Simulation summary

Q: What does HSE06 give for Cu₂CdSiS₄ (#121)?
A: The magnetic moment is 0.00 μB/atom.